First-principles data

We ran rev-vdW-DF2 on CCHCH(O)CCC adsorbed on the Ru (10$\bar{1}$1) facet and found that its net Bader charge on the adsorbate is -1.76 e, its work function change on adsorption (one adsorbate per 0.93 nm²) is -0.33 eV and its highest harmonic wavenumber of the adsorbate is 3057 cm-1.

We ran rev-vdW-DF2 on CHOH adsorbed on Mo(321) and found that its net Bader charge on the adsorbate is -0.78 e, its work function change on adsorption (one adsorbate per 1.11 nm²) is 0.01 eV and its highest harmonic wavenumber of the adsorbate is 3187 cm-1.